Formula  Symmetry  Functional  Result
rhombohedral NaBiPo2  R-3m  r²SCAN+rVV10  bismuth 6s occupation number per atom 2.0; VBM-referenced center of mass of the occupied Bi 6s partial DOS -10.37 eV; bismuth 6p occupation number per atom 2.6; VBM-referenced center of mass of the occupied Bi 6p partial DOS -2.88 eV; polonium 6p occupation number per atom 4.6; VBM-referenced center of mass of the occupied Po 6p partial DOS -1.60 eV
triclinic Lu2MgCrO6  P-1  DFT-HSE06  calculated VBM–CBM gap 2.61 eV